Calculated properties

Crystal, Symmetry, System, Functional, Result, expt.
HgAlInS2Se2, C2, -, DFT-PBE, volume 26.7 Å³ per atom, -
1T-HfS2, P-3m1, +1.5% biaxial strain in the (0001) plane, DFT (LDA), "hole mass (harmonic mean over directions) 0.621 m_e; energy relative to the unstrained cell 4.637 meV/atom; mean in-plane stress, positive in tension 2.514 GPa", -
Ti₄C₃N, R-3m, -, DFT-PBE, density of states within about 0.2 eV of the Fermi level 0.209 states/eV per atom, -
Pt2Cu3Al5, P4/mmm, -, DFT-r2SCAN, energy of formation -0.52 eV per atom, -
SrCaTa₂O₆, I-42m, +3% (110) biaxial strain, MACE-MPA-0 (machine-learned potential), volume 13.5 Å³ per atom, -
Fe₆ZnSi, P2/m, uniaxially strained by +1.6% along [100], DFT-PBE, longest distance from Zn to its first shell of neighbours 3.051 Å; mean transverse strain -0.319 %, -
TiWAl, P-6m2, pressurized to 5 GPa, PET-OMat-S (machine-learned potential), volume 15.6 Å³ per atom, -
Zr₂TaMoC₄, C2/m, -, DFT-r2SCAN, shortest distance from C to its first shell of neighbours 2.228 Å; longest distance from C to its first shell of neighbours 2.323 Å, -
MnFePt, I4mm, -, DFT-PBEsol, density of states within about 0.4 eV of the Fermi level 1.111 states/eV per atom; largest spin moment on one atom 3.027 μB, -
Ga₂InN₃, P-3m1, -, PET-OMat-S (machine-learned potential), elastic constant C44 98.24 GPa; Poisson's ratio (Hill average) 0.264; longitudinal speed of sound in a polycrystal 6.606 km/s; transverse speed of sound in a polycrystal 3.743 km/s; elastic Debye temperature 559.5 K, -
wurtzite ZnSe, P63mc, -, Stillinger-Weber (force field), shear modulus (Hill average) 27.08 GPa; Young's modulus (Hill average) 71.02 GPa; elastic constant C11 100.5 GPa; elastic constant C12 45.30 GPa; elastic constant C13 42.39 GPa; elastic constant C33 103.1 GPa, "ZnSe (F-43m): shear modulus 29.1 GPa, Young's modulus 70 GPa"
Mg₂ZrSnS₆, R3, -, PET-OMat-S (machine-learned potential), energy of formation -1.09 eV per atom, -
niobium, Im-3m, -, DFT-r2SCAN, density of states within about 0.2 eV of the Fermi level 1.451 states/eV per atom; mean Fermi velocity 5.857 10⁵ m/s, -
Ga₂AlP₃, I-4m2, -, DFT-PBEsol, calculated band gap 1.47 eV, -
HfMoSi₂C₄, P3m1, -, PET-OMat-S (machine-learned potential), shear modulus (Hill average) 59.24 GPa; Young's modulus (Hill average) 160.4 GPa; elastic constant C11 313.5 GPa; elastic constant C12 112.2 GPa; elastic constant C13 105.5 GPa; elastic constant C33 371.1 GPa, -
TiSiC₂, P3m1, constrained to the HfSiC₂ lattice, GW (G₀W₀@PBE), calculated smallest direct gap 1.776 eV, -